orthorhombic Ca7Al4Ge6 (Cmmm); r²SCAN; incompressibility 53 GPa
orthorhombic Rb2GeBr4(001) (Pnma); r²SCAN; ionization potential (IP) 5.32 eV
rhombohedral La3HfN4 (R-3m); r²SCAN; net magnetic moment μ 0.00 μ_B/atom
Y2Ge5 (Pmmn); r²SCAN; atomic volume 21.0 A^3/atom
A-type Y2O3(0001) (P-3m1); band alignment (HSE06, as a correction to r2SCAN); barrier height for electron injection from GaAs (HSE06) 2.55 eV; E_v(GaAs) − E_v at the HSE06 level 1.84 eV; minimum carrier injection barrier from GaAs at the lowest-energy surface in HSE06 1.84 eV
skutterudite Sn3Ir2Te3 (R-3); r2SCAN+rVV10; atomic volume 25.7 A^3/atom
trigonal ZnCo2N2 (P-3m1); r²SCAN; net magnetic moment μ 0.00 μ_B/atom
orthorhombic Li3Ba3Sm2ScO9 (C222_1); r2SCAN+rVV10; density 5.90 g/cc; ΔE vs. competing phases 19 meV atom⁻¹
orthorhombic Pd3Pb3Bi4 (Immm), no spin; r2SCAN+rVV10; atomic volume 26.4 A^3/atom
T′-phase La2CuO4; a learned potential, quasi-harmonic to first order, on a structure that the potential relaxed and DFT didn't; average linear thermal expansion coefficient at 300 K (machine-learning potential) 10.2 ×10⁻⁶ K⁻¹; average coefficient of linear thermal expansion between 300 and 1000 K from a machine-learned interatomic potential 11.3 ×10⁻⁶ K⁻¹; average Grüneisen parameter at 300 K from a machine-learning potential 1.73; (∂P/∂T)_V at 300 K from a machine-learned interatomic potential 4.23 MPa/K; a-axis CTE at 300 K (MLIP) 9.1 ×10⁻⁶ K⁻¹; α_b (300 K, MLIP) 9.1 ×10⁻⁶ K⁻¹ [observed: La2CuO4 (Cmce): linear thermal expansion coefficient 13.8 10⁻⁶/K (293 to 1273 K, mean value)]
monoclinic La2CoOsAl4 (P2_1/m); r²SCAN; net magnetic moment μ 0.00 μ_B/atom
Bi2ZrO5 (Pnma); HSE06; formation energy from the elements -1.97 eV per atom
PtZn2Ga (P4/mmm); r2SCAN+rVV10; net magnetic moment μ 0.00 μ_B/atom
trigonal CuIr2O6 (P321); r²SCAN; modulus of elasticity in shear 107 GPa; elastic modulus (E) 280 GPa
Ti6C5Sb (R3m); r²SCAN; net magnetic moment μ 0.00 μ_B/atom
SrCu9Si4 (I4/mcm), (211) surface; r²SCAN; E_surf 1.52 J m⁻²